{"compound": "(100)-oriented tetragonal LaCu2 surface", "space_group": "I41/amd", "system": "11.9 Å thick layer", "method": "r2SCAN+SOC", "remark": "doubtful: it includes the strain energy of another functional's geometry", "γ_surf [J/m2]": 1.14}
{"compound": "monoclinic GaAl4P4As", "space_group": "Cm", "system": "neutral P vacancy (V(P)) (site 1 of 4), 30 atoms/cell", "method": "r2SCAN", "average nearest-neighbor outward relaxation at the defect site [angstrom]": -0.174, "largest displacement magnitude among host-lattice atoms [angstrom]": 0.244}